compound; symmetry; system; theory; longest Ag–X distance (X = first-shell neighbor) [Å]; mean lateral strain ε_lat [%]
AgCu5Sn2; Pm; ε_[100] = -1.5%, uniaxial; DFT (LDA); 2.871; 0.602